DFT results

When Zn3O2S [Imm2] (at 3 GPa) is calculated with PBE, the lattice constant a is 3.446 Å, the lattice constant b is 10.34 Å, the lattice constant c is 4.764 Å, the density is 5.089 g/cm³, the mean distance to the nearest neighbour is 2.042 Å and the shortest distance from Zn to its first shell of neighbours is 1.992 Å.
When SnSiO4 [Cmmm] is calculated with r2SCAN, the lattice constant a is 6.250 Å, the lattice constant b is 6.422 Å, the lattice constant c is 2.945 Å, the density is 5.923 g/cm³, the mean distance to the nearest neighbour is 1.833 Å and the shortest distance from Sn to its first shell of neighbours is 2.012 Å.
When CoCu3 [Cmmm] (under biaxial strain of +1.5% in the (001) plane) is calculated with PBEsol, the lattice constant a is 5.117 Å, the lattice constant b is 7.292 Å, the lattice constant c is 2.422 Å, the density is 9.170 g/cm³, the mean distance to the nearest neighbour is 2.422 Å and the shortest distance from Cu to its first shell of neighbours is 2.422 Å.
When Cs2LiLaCl6 [P4/mmm] (under biaxial strain of -1% in the (001) plane) is calculated with PBE, the lattice constant a is 7.512 Å, the lattice constant c is 5.657 Å, the density is 3.248 g/cm³, the mean distance to the nearest neighbour is 2.882 Å, the shortest distance from Cs to its first shell of neighbours is 3.756 Å and the longest distance from Cs to its first shell of neighbours is 3.881 Å. Experimentally, Cs2LiLaCl6 (elpasolite, Fm-3m) has a density of 3.3 g/cm³ (single crystal, Ce-doped).
We ran r2SCAN on PbTeO3 [P21/m] (+1% strain applied along the [010] axis) and found that its lattice constant a is 4.373 Å, its lattice constant b is 5.707 Å, its lattice constant c is 7.133 Å, its density is 7.167 g/cm³, its mean distance to the nearest neighbour is 2.003 Å and its shortest distance from Pb to its first shell of neighbours is 2.486 Å. In the lab, unstrained PbTeO3 (tetragonal) shows a density of 7.531 g/cm³ (calculated from X-ray cell).
When KCoSbO4 [R-3] is calculated with PBE+U, the lattice constant a is 5.301 Å and the lattice constant c is 29.93 Å.
We ran PBE+D3(BJ) on mitrofanovite Pt3Te4 [R-3m] (under biaxial strain of +2% in the (0001) plane) and found that its lattice constant a is 4.082 Å, its lattice constant c is 34.03 Å, its density is 11.11 g/cm³, its mean distance to the nearest neighbour is 2.667 Å, its shortest distance from Pt to its first shell of neighbours is 2.635 Å and its longest distance from Pt to its first shell of neighbours is 2.743 Å. As measured, unstrained Pt3Te4 (rhombohedral, R-3m) has a = 3.988, c = 35.39 Å (hexagonal axes).
When Sr2ZrTiO6 [Amm2] is calculated with PBE, the lattice constant a is 8.017 Å, the lattice constant b is 5.789 Å, the lattice constant c is 5.860 Å, the density is 5.010 g/cm³ and the mean distance to the nearest neighbour is 2.079 Å.
When Sr2Pb2ZrSnTi2O12 [I4mm] (-2% biaxial strain in the (110) plane) is calculated with PBEsol, the lattice constant a is 5.635 Å, the lattice constant c is 15.95 Å, the density is 7.131 g/cm³, the mean distance to the nearest neighbour is 2.081 Å, the shortest distance from Ti to its first shell of neighbours is 1.812 Å and the longest distance from Ti to its first shell of neighbours is 2.029 Å.
We ran PBE on Ba2ZrTiO6 [P4/mmm] (+3% biaxial strain in the (110) plane) and found that its lattice constant a is 5.860 Å, its lattice constant c is 4.274 Å, its density is 5.774 g/cm³, its mean distance to the nearest neighbour is 2.223 Å, its shortest distance from Ba to its first shell of neighbours is 2.930 Å and its longest distance from Ba to its first shell of neighbours is 3.011 Å.
When In3GaN3As [P3m1] is calculated with PBEsol, the lattice constant a is 3.570 Å, the lattice constant c is 12.30 Å, the density is 6.496 g/cm³, the mean distance to the nearest neighbour is 2.186 Å, the shortest distance from In to its first shell of neighbours is 2.132 Å and the longest distance from In to its first shell of neighbours is 2.203 Å.
We ran PBEsol on Cd3S2Se [P3m1] (-1% strain applied along the [0001] axis) and found that its lattice constant a is 4.196 Å, its lattice constant c is 20.31 Å, its density is 5.151 g/cm³, its mean distance to the nearest neighbour is 2.544 Å, its shortest distance from Se to its first shell of neighbours is 2.603 Å and its longest distance from Se to its first shell of neighbours is 2.628 Å.